DFT results

rhombohedral HfZr2NbN4 (R-3m), carbon dopant on a nitrogen site (next to 3 Hf and 3 Zr), 25% C by DFT (PBEsol) → DOS near EF (about ±0.4 eV) 0.302 states/eV per atom
orthorhombic Sc6Ag5Sn (Immm), (001) face, 21.7 Å film by r2SCAN meta-GGA → mean NN distance 2.914 Å, vertical distance between the film's topmost and bottommost nuclei 19.55 Å, shortest interatomic distance d_min 2.817 Å
WC-type NbN (P-6m2), rhenium dopant on a niobium site, 1 in 18 by DFT (PBEsol) → DOS near EF (about ±0.4 eV) 0.141 states/eV per atom
CdMn2Br6 (C2/m), sheet, 2 layers by HSE06 hybrid DFT → ionisation energy 7.4 eV
rhombohedral MnFe4 (R-3m), (0001) face, 12.1 Å film by r2SCAN meta-GGA → E_surf 2.9 J m-2
ferroelectric α-K2ZnBr4 (P21), neutral Br vacancy (site 4 of 4), 28-atom cell by DFT-LDA → calculated widest gap in the density of states around EF 2.197 eV, calculated E_LUMO − E_HOMO 0.362 eV
orthorhombic ZrTa2N4 (Cmcm) by r2SCAN meta-GGA → a-axis lattice constant 3.026 Å, lattice parameter b 10.08 Å, c lattice constant 10.27 Å
rhombohedral AlIn2Ga3PAs5 (R3) by DFT-LDA → threshold energy for strong absorption (10 per micrometer) 1.857 eV, R(589 nm) 38.50 %, n at 589 nm 4.186, imaginary refractive index (589 nm) 0.578, n at 193 nm 1.070, imaginary refractive index (193 nm) 2.537
rhombohedral TlInBr3 (R3), mercury dopant on an indium site (site 2 of 2), 1 in 6 by HSE06 hybrid DFT → calculated widest gap in the density of states around EF 0.432 eV, calculated E_LUMO − E_HOMO 0.000 eV
monoclinic Bi3PS3 (P21/m), neutral phosphorus-site vacancy, 28-atom cell by HSE06 hybrid DFT → calculated widest gap in the density of states around EF 0.208 eV, calculated E_LUMO − E_HOMO 0.000 eV
monoclinic Ba2Mn2As2O (C2/m), neutral interstitial hydrogen, 28-atom cell by vdW-DF → total magnetic moment per cell 1 Bohr magnetons, highest spin moment of any atom 3.840 Bohr magnetons
monoclinic Ti8Ge4AlSnPb2 (C2/m) by LDA+SOC (remark: doubtful: it includes the strain energy of another functional's geometry) → ΔEf -0.3 eV per atom
trigonal Cd3STe2 (P3m1), selenium dopant on a sulfur site, 1 in 4 by r2SCAN0 → calculated widest gap in the density of states around EF 1.915 eV, calculated E_LUMO − E_HOMO 1.915 eV
rhombohedral YNi4ZnSn2 (R-3m) by r2SCAN+rVV10 → ΔEf -0.3 eV per atom
monoclinic RuCo2Ni2 (C2/m) by HISS → DOS near EF (about ±0.2 eV) 0.308 states/eV per atom, near-EF spin polarization -32.39 %, highest spin moment of any atom 1.964 Bohr magnetons
monoclinic MnPd5 (C2/m) by DFT (PBEsol) (remark: not the ground state) → VRH Poisson's ratio 0.355, polycrystalline longitudinal sound velocity 4.865 km/s, S-wave velocity of the polycrystalline material 2.308 km/s, elastic Debye temperature θD 317.5 K
hexagonal PuCl3 (P63/m), (0001) face, 8.3 Å film by r2SCAN meta-GGA (remark: doubtful: it includes the strain energy of another functional's geometry) → E_surf 0.2 J m-2
rhombohedral Ta5Nb2C7 (R-3m) by r2SCAN meta-GGA → ΔEf -0.7 eV per atom
hexagonal Ca2AgZn2P3 (P63/mmc), neutral antisite phosphorus on the silver sublattice, 48-atom cell by r2SCAN meta-GGA → calculated E_LUMO − E_HOMO 0.000 eV
tetragonal ZrS (P4/nmm), bismuth dopant on a zirconium site, 1 in 16 by r2SCAN meta-GGA → ΔE_sub 3.7 eV
orthorhombic SrCa4Bi2O2 (Pmm2) by r2SCAN meta-GGA → average electron effective mass 0.20 m_0
In2Al5GaP6Sb2 (Pm) by PET-OMAD-S (machine-learned potential) → mean atomic volume 24 Å³ per atom
cubic CoCuAl2 (Fm-3m), (110) face, 6.1 Å film by HSE06 hybrid DFT → E_vac − EF 4.8 eV
tetragonal Co3Ni4Cu (P4mm) by SevenNet-l3i5 (machine-learned potential) → elastic tensor component C44 112.1 GPa, VRH Poisson's ratio 0.304